DFT results

* bare Si(100), with buckled dimers (p(2×2)), band of the bend of CH bonded to two C and Hf (mixed with the C-C stretch of CH bonded to two C and Hf; the 4th highest in wavenumber of 6 such; 2 modes per cell) at the reacting site after the step HfCp(NMe2)3 → Hf(C5H5)(NMe2)2* + NMe2*, 1.2 nm² cell: DFT (PBEsol) (remark: not checked against measurements; the product may have lower forms) infrared intensity per cell for polarization perpendicular to the surface 5.2 km/mol
* α-cristobalite SiO2(101) with 4.9 single silanols per nm², band of the Si-O stretch of OH bonded to Si (mixed with the bend of OH bonded to Si; motion of the slab's own bonds; the higher in wavenumber of 2 such; 3 modes per cell) at the reacting site after the step O-H* + HfCp2Me2 → O-Hf(C5H5)2Me* + CH4, 1.6 nm² cell: DFT (PBEsol) (remark: not checked against measurements; the product may have lower forms) infrared intensity per cell for polarization perpendicular to the surface 12 km/mol
* amorphous InGaZnO4 surface with 6.9 OH groups per nm², band of the O-H stretch of OH bonded to Ga (mixed with the O-H stretch of OH bonded to In and Zr; one mode per cell) at the reacting site after the step O-ZrCl3* + H2O → O-ZrCl2(OH)* + HCl (earlier: ZrCl4 binds at O-H and loses Cl as HCl), 1.2 nm² surface cell: DFT (PBEsol) (remark: not checked against measurements; one small patch, and a learned potential made the glass; other bonds also changed, which the equation doesn't show; the product may have lower forms; rough, from few k-points) IR band intensity per simulation cell (sum over both field directions parallel to the surface) 3.5 km/mol
* fluorinated monoclinic ZrO2(-111), with 18.0 F per nm², band of the antisymmetric Zr-F stretch of F bonded to three Zr (mixed with the Zr-F stretch of F bonded to two Zr; one mode per cell), 1.3 nm² cell: rev-vdW-DF2 (remark: not checked against measurements) infrared intensity per cell for polarization perpendicular to the surface 3.5 km/mol